Simulation summary

According to SCAN, Mn3Se4 (space group P63/m) (spins alternating (0001) planes) has a net magnetic moment of 0.00 μB per atom.